First-principles data

Compound  Case  Functional  Remark  Result
clean 2×1-reconstructed Si(001) surface  band of the As-H stretch of AsH2 bonded to Si (the lower in wavenumber of 2 such; one mode per cell) at the reacting site after the step AsH3(g) → AsH2* + H* (at neighbouring atoms of two dimers in one row (bare Si and bare Ge)), 2.4 nm² cell  PBEsol  the product may have lower forms  average length of the bonds undergoing the stretching vibration 1.541 Å
free pair of neutral neon and mercury atoms  lowest electronic state found, relative to the separate atoms  scalar-relativistic MP2  not checked against measurements  energy relative to the separated atoms at R = 0.6 Å 684.7 eV; energy relative to the separated atoms at R = 0.7 Å 403.9 eV; energy relative to the separated atoms at R = 0.8 Å 248.5 eV; energy relative to the separated atoms at R = 0.9 Å 157.7 eV; energy relative to the separated atoms at R = 1 Å 102.6 eV; energy relative to the separated atoms at R = 1.1 Å 67.45 eV
wurtzite GaN co-doped with Zn (16.7% of cation sites) and Zr (16.7% of cation sites)  (0001) film at -2% biaxial strain, one quasi-random Ga32Zn8Zr8N48 cell  r2SCAN+rVV10  -  CN_eff(N) 3.9; mean bond length of nitrogen atoms 1.966 Å
amorphous Al2O3 with 7.2 OH per nm²  reaction Mo(CO)6 → Mo(CO)5* + CO at a full inhibitor layer of HCOOH (bound by HCOOH + OH* → CHO2* + H2O; 4.5 per nm²), less one molecule per cell,, 1.11 nm² cell, gas at 10 Pa  transition-state theory on ωB97M-V//r2SCAN+rVV10  not checked against measurements; one patch of a glass that a learned potential made; the slab has a lower form; with estimated vibrations  lg(k/s⁻¹) for the reaction starting from the adsorbed state, 250 °C 0.2
gaseous Rh(O)H  name: hydridooxorhodium  CCSD(T)//ωB97X-D3(BJ)  not checked against measurements  first vertical ionization energy 9.29 eV; adiabatic ionisation potential (AIP) 9.13 eV; vertical electron affinity (VEA) 1.74 eV
dissociation of adsorbed SiBr<sub>2</sub>I<sub>2</sub> into SiBrI<sub>2</sub>* and Br* on Si-terminated NbSi<sub>2</sub>(10-12)  -  optB88-vdW//rev-vdW-DF2  the same calculation in rev-vdW-DF2 missed its lab check; further bonds break past the saddle  E<sub>TS</sub> − E<sub>IS</sub>, with the adsorbed reactant as initial state 0.07 eV; TS energy vs. gas-phase reactant -0.76 eV
ring-opening reaction of cyclo[CCCH<sub>2</sub>CH<sub>2</sub>CCCH<sub>2</sub>CH]* to adsorbed CCH<sub>2</sub>CH<sub>2</sub>CCCH<sub>2</sub>CHC over Ir(111)  -  RPBE//rev-vdW-DF2  not checked against measurements  reaction energy for separately adsorbed reactants and products -0.93 eV
tetragonal Hf<sub>0.5</sub>Zr<sub>0.5</sub>O<sub>2</sub> in P42/nmc with La at 6.25% and Ge at 3.12% of the cation sites and O vacancies at 1.56% of the O sites for charge neutrality  stress-free, one quasi-random Zr15Hf14La2GeO63 cell  r2SCAN+rVV10  -  CN_eff(La) 7.8; mean bond length of lanthanum atoms 2.428 Å; CN_eff(Hf) 6.7; mean bond length of hafnium atoms 2.142 Å; CN_eff(Zr) 6.5; mean bond length of zirconium atoms 2.144 Å